monoclinic Pd5Pt2In2 [C2/m] was studied in r2SCAN meta-GGA, where its mean net atomic charge of Pd from Bader analysis equals -0.17 e, its mean net atomic charge of Pt from Bader analysis equals -0.44 e and its mean net atomic charge of In from Bader analysis equals 0.88 e.
Cs2PdCl6 [Fm-3m] was studied in r²SCAN+rVV10, where its mean net atomic charge of Cs from Bader analysis equals 0.87 e, its mean net atomic charge of Pd from Bader analysis equals 1.04 e and its mean net atomic charge of Cl from Bader analysis equals -0.46 e.
Within r2SCAN meta-GGA, K2CdGe2O6 [C2221] is found to have a mean net atomic charge of K from Bader analysis of 0.87 e, a mean net atomic charge of Cd from Bader analysis of 1.27 e, a mean net atomic charge of Ge from Bader analysis of 2.42 e and a mean net atomic charge of O from Bader analysis of -1.31 e.
monoclinic Cs3Pr2DyS6 [C2/m] was studied in r²SCAN+rVV10, where its mean net atomic charge of Cs from Bader analysis equals 0.79 e, its mean net atomic charge of Pr from Bader analysis equals 1.97 e, its mean net atomic charge of Dy from Bader analysis equals 1.97 e and its mean net atomic charge of S from Bader analysis equals -1.38 e.
Within r2SCAN meta-GGA, monoclinic KTl3(SeO3)2 [C2/m] is found to have a mean net atomic charge of K from Bader analysis of 0.87 e, a mean net atomic charge of Tl from Bader analysis of 0.76 e, a mean net atomic charge of Se from Bader analysis of 1.95 e and a mean net atomic charge of O from Bader analysis of -1.18 e.
Within r2SCAN meta-GGA, trigonal Mg7PtGe2 [P3m1] is found to have a mean net atomic charge of Mg from Bader analysis of 1.51 e, a mean net atomic charge of Pt from Bader analysis of -4.54 e and a mean net atomic charge of Ge from Bader analysis of -3.02 e.
monoclinic PbB2S4 [P21/c] was studied in r2SCAN meta-GGA, where its mean net atomic charge of Pb from Bader analysis equals 1.16 e, its mean net atomic charge of B from Bader analysis equals 1.64 e and its mean net atomic charge of S from Bader analysis equals -1.11 e.
Within r2SCAN meta-GGA, Sr2AgIn12 [P4/nbm] is found to have a mean net atomic charge of Sr from Bader analysis of 1.39 e, a mean net atomic charge of Ag from Bader analysis of -0.57 e and a mean net atomic charge of In from Bader analysis of -0.18 e.
Within r²SCAN+U, triclinic Pb2V3O9 [P1] is found to have a mean net atomic charge of Pb from Bader analysis of 1.53 e, a mean net atomic charge of V from Bader analysis of 2.25 e and a mean net atomic charge of O from Bader analysis of -1.09 e.
triclinic LiLa2VO6 [P-1] was studied in r2SCAN meta-GGA, where its mean net atomic charge of Li from Bader analysis equals 0.89 e, its mean net atomic charge of La from Bader analysis equals 2.16 e, its mean net atomic charge of V from Bader analysis equals 2.23 e and its mean net atomic charge of O from Bader analysis equals -1.24 e.
Hf2Pd2Ag2InAl [P-4m2] was studied in r2SCAN meta-GGA, where its mean net atomic charge of Hf from Bader analysis equals 1.66 e, its mean net atomic charge of Pd from Bader analysis equals -1.41 e, its mean net atomic charge of Ag from Bader analysis equals -0.86 e, its mean net atomic charge of In from Bader analysis equals 0.12 e and its mean net atomic charge of Al from Bader analysis equals 1.10 e.
Within r2SCAN meta-GGA, monoclinic AcIO5 [C2/c] is found to have a mean net atomic charge of Ac from Bader analysis of 2.41 e, a mean net atomic charge of I from Bader analysis of 3.64 e and a mean net atomic charge of O from Bader analysis of -1.21 e.